According to DFT-r2SCAN, Sn2Ge3SiO12 (Cmm2, orthorhombic) has a rigidity modulus of 133 GPa and an E-modulus of 338 GPa. According to r²SCAN+rVV10, NaC4 (R-3m, rhombohedral) has a rigidity modulus of 53 GPa and an E-modulus of 128 GPa. According to DFT-r2SCAN, GaHfNbO6 (I-4, tetragonal) has a rigidity modulus of 95 GPa and an E-modulus of 248 GPa. At the DFT-r2SCAN level, LiCuSb (P63mc) shows a volume per atom of 18.1 Å³ per atom. According to G0W0 with the Wannier-Mott model (from r²SCAN), zinc blende RuC (remark: with the binding by the Wannier-Mott model) has an energy of the lowest-lying direct excitonic state at the G₀W₀+BSE level of 1.13 eV. At the anisotropic Eliashberg theory in r²SCAN level, Zr2TaNb6Pb (P4/mmm, tetragonal) shows an anisotropic Eliashberg Tc (r2SCAN) of 12.9 K. According to DFT-r2SCAN, B6As (R-3m, rhombohedral) has a volume per atom of 9.2 Å³ per atom. According to DFT-r2SCAN, the (011) surface of MgAlSiAs3 (C2221) has a surface energy σ of 0.77 J m⁻². At the DFT-r2SCAN level, Cu2BeO2 (I41/acd, tetragonal) shows a magnetic moment per atom of 0.00 μB per atom. According to DFT-r2SCAN, KSnSb (P63mc) has a ΔHf of -0.41 eV/atom. At the r²SCAN+rVV10 level, ZrNi2Al4Si (I4/mmm, tetragonal) shows a ΔHf of -0.59 eV/atom. According to r²SCAN's bands fitted to HSE06's (with spin-orbit coupling), L21 Fe2TaAl (temperature: 300, bands: hse06, carriers: electrons, doping: 19) has an E_CBM − E_VBM of the bands used (HSE06+SOC) of 1.57 eV.